According to hybrid DFT (HSE06), the interface of C49-TiSi2(010) on Si0.5Ge0.5(001) (remark: an idealized interface; the same calculation in r2SCAN failed its lab check) has an electron barrier height of 0.53 eV and a p-type SBH of 0.40 eV.
At the r2SCAN+rVV10 with HSE06 band edges level, the SrMg(110)/InGaN2(100) [wurtzite (11-20)] interface (remark: this method failed a lab check: a barrier's change between two metals on one substrate) shows a Schottky barrier height for electrons of 0.31 eV and a Schottky barrier height for holes of 1.28 eV.
At the r2SCAN+rVV10 with HSE06 band edges level, ZrN(100)/single-layer PtSe2 (remark: this method failed a lab check: a barrier's change between two contacts, against spectra) shows a Schottky barrier height for electrons of 0.635 eV and a Schottky barrier height for holes of 1.106 eV.
According to r2SCAN with HSE06 band edges, NbH2 on top of AlN(10-10) (remark: this method failed its lab check) has a Schottky barrier height for electrons of 2.45 eV and a Schottky barrier height for holes of 3.15 eV.